Simulation summary

bare α-Al2O3(0001), reaction H2 → H* + H* (dissociative adsorption), 1.37 nm² cell; r²SCAN+rVV10 (remark: this method missed its lab check on barriers); ΔE‡ (from the adsorbed state) 0.72 eV; transition state energy with respect to the isolated reactants 0.49 eV; reverse activation barrier Ea(rev) 0.98 eV
otherwise clean Si(001)-2×1 with one C atom in the nearest like top site not bonded to the site, reaction Cl* + H* → HCl(g) (recombinative desorption) at the two atoms of one dimer (Si-Cl and Si-H), 2.36 nm² cell; rev-vdW-DF2//r²SCAN+rVV10 (remark: r2SCAN+rVV10 missed its lab check on barriers; no saddle was found); Ea 2.68 eV
otherwise clean Si(001)-2×1 with one Sb atom in the nearest like top site not bonded to the site, reaction H* + H* → H2(g) (recombinative desorption) at the two atoms of one dimer (Si-H and Si-H), 2.36 nm² cell; RPBE//r²SCAN+rVV10 (remark: r2SCAN+rVV10 missed its lab check on barriers); Ea 2.43 eV; reverse activation energy from the adsorbed products 0.68 eV
bare Ru(0001), reaction C4H9S* → C4H9* + S* at a full inhibitor layer of butanethiol (bound by BuSH → C4H9S* + ½ H2; 5.7 per nm²), 1.57 nm² cell; optB88-vdW//r²SCAN+rVV10 (remark: r2SCAN+rVV10 missed its lab check on layers' densities and losses); Ea 0.70 eV
clean Si(001)-(2×1) with its surface layer replaced by Ge, reaction Te (adatom) + Ge (top layer) → Te (top layer) + Ge (adatom) (an adatom's exchange into the top layer), 2.36 nm² cell; RPBE//r²SCAN+rVV10 (remark: not checked against measurements); Ea 0.92 eV; reverse activation barrier Ea(rev) 1.22 eV; overall energy barrier (largest rise from any state to a later one) 0.93 eV
bare amorphous InGaZnO4, reaction GaMe3 → GaMe2* + Me* (dissociative adsorption), 1.16 nm² cell; r²SCAN+rVV10 (remark: this method missed its lab check on barriers; no saddle was found; one patch of a glass that a learned potential made; the barrier from the intact adsorbed state is unknown); activation barrier (from the start of the path) 0.00 eV
Pt(111) bearing 3.7 terrace F per nm², etch step *PtF3 + *F → PtF4(g) (the Pt is an adatom, and takes F from the terrace), 1.07 nm² cell; RPBE//r²SCAN+rVV10 (remark: not checked against measurements; its electronic state is in doubt); Ea 0.63 eV; reverse activation energy from the adsorbed products 0.63 eV
(111) surface of diamond covered with hydrogen except at the reaction site, reaction C2H2(g) → C2H2* (addition to dangling bonds; one C atom bonds to the bare site) at a bare C atom, a neighbouring C bears H, 0.88 nm² cell; HSE06-D3(BJ)//r²SCAN+rVV10 (remark: r2SCAN+rVV10 missed its lab check on barriers); ΔE‡ (from the adsorbed state) 0.35 eV; transition state energy with respect to the isolated reactants 0.11 eV; reverse activation barrier Ea(rev) 1.22 eV; overall energy barrier (largest rise from any state to a later one) 0.35 eV
amorphous HfF4, ligand transfer F* + HCl → Cl* + HF, which hands Cl to a top Hf atom (originally bonded to 6 F), 1.39 nm² cell; HSE06-D3(BJ)//r²SCAN+rVV10 (remark: r2SCAN+rVV10 missed its lab check on barriers; one site of one small amorphous model); barrier height measured from the adsorbed state 0.37 eV; TS energy relative to separated reactants -0.12 eV; reverse activation energy from the adsorbed products 0.25 eV; overall activation energy with desorption included, taken as the largest climb from any state to a later one 0.59 eV
Si(100)-(2×1) passivated with one H per dimer atom (two per dimer), etch step (*Si)2SiF2 + HF(g) → (*Si)SiF3 + *SiH (HF breaking the Si-Si back bond; once the site has reacted with 1 HF), 1.18 nm² cell; HSE06-D3(BJ)//r²SCAN+rVV10 (remark: r2SCAN+rVV10 missed its lab check on barriers); barrier height measured from the adsorbed state 1.65 eV; TS energy relative to separated reactants 1.40 eV; barrier height for the reverse reaction 2.46 eV
(0001)-oriented AlN whose top aluminum layer is 75% NH2-capped and 25% NH3-capped, etch step *Al + *NH2 + HF(g) → *Al-F + NH3(g) (HF turning NH2 into NH3), 1.00 nm² cell; rev-vdW-DF2//r²SCAN+rVV10 (remark: not checked against measurements; a higher saddle may lie on the way; the polar slab has an unscreened field; the saddle covers only a later part of the step); Ea from the start of the path 1.66 eV; barrier height relative to the separated reactants 0.82 eV
O-Ru(PhEt)(Et-chd·H)* on a-SiO2 (4.1 OH per nm²), formed by reaction of Ru(PhEt)(Et-chd) with O-H*, reaction Ru(PhEt)(Et-chd·H)* + H2 → RuH(PhEt)(Et-chd·H)* + H* (with that H on an atom that held the fragment), 1.45 nm² cell; HSE06-D3(BJ)//r²SCAN+rVV10 (remark: not checked against measurements; a lower path may exist; one patch of a glass that a learned potential made; other bonds change too; the precursor's own reaction is doubtful; the saddle may be that of another motion; the slab has a lower form); barrier height measured from the adsorbed state 0.71 eV; TS energy relative to separated reactants 0.62 eV